Computed values

r2SCAN+rVV10 predicts that ZrCo3Si2 [C2/m] has a theoretical density of 7.05 g/cm³, an energy relative to competing phases of 30 meV atom⁻¹, a crystal binding energy relative to isolated atoms of 5.70 eV per atom and an electronic density of states at the Fermi level N(EF) of 0.39 per eV per atom.
r2SCAN, with independent particles predicts that Sm5Ru2 [C2/c] has an imaginary refractive index k of the film at 365 nm of 3.21 and a film refractive index at 365 nm of 2.16.
r2SCAN+rVV10 predicts that Dy4Se3 [R-3m] has a theoretical density of 8.35 g/cm³, an energy relative to competing phases of 25 meV atom⁻¹ and an electronic density of states at the Fermi level N(EF) of 0.39 per eV per atom.
r2SCAN with spin-orbit coupling predicts that BiCuPtS3 [P212121] has a r2SCAN spin splitting at the valence band maximum of 0.000 meV, a coefficient of the k-linear term in the valence-band-edge spin splitting calculated with r2SCAN of 0.13 eV Å, a Rashba-like share of the spin pattern at the top of the valence band (r2SCAN meta-GGA) of 0.00 %, a proportion of spin along one axis at the top of the valence band (r2SCAN meta-GGA) of 59 % and an overall single-axis fraction of the VBM spin texture (r2SCAN) of 59 %.